First-principles data

Formula; Space group; Case; Functional; Remark; Result
Co2Cr3FeO8; R-3m; -; SevenNet-0 (machine-learned potential); not the ground state; "Voigt–Reuss–Hill shear modulus 44.50 GPa; Young's modulus E in the Hill approximation 122.2 GPa; highest zone-center phonon frequency of the computed cell 661.0 cm^-1; mixing enthalpy with respect to Fd-3m CoFe2O4 and Fd-3m CoCr2O4 4.421 meV atom⁻¹; Voigt-Reuss-Hill Poisson ratio ν_VRH 0.373; longitudinal acoustic velocity (polycrystalline average) 6.665 km/s"
ordered ZnSe0.375S0.125Te0.5; I-4m2; -; PET-OMAD-S (machine-learned potential); -; "polycrystalline transverse sound velocity 2.172 km/s; ΘD (elastic) 248.1 K"
yttrium niobate; P2/c; -; DFT-r2SCAN; doubtful: it includes the strain energy of another functional's geometry; E_f -3.50 eV/atom
MoN; P63/mmc; S substituting for N, 1 in 16; DFT-PBEsol; -; DOS within ~0.4 eV of EF 0.447 states/eV per atom
BaTaAu4Al4; P4mm; -; vdW-DF-C09; -; DOS within ~0.4 eV of EF 0.492 states/eV per atom
NiCuAl; Imm2; -; DFT-PBE; -; compression modulus 147 GPa
Pt3Pd2; C2/m; -; DFT-PBEsol; -; closest atom–atom distance 2.734 Å
D019 Mg3Sn; -; -; DFT-PBEsol; -; E_f -0.14 eV/atom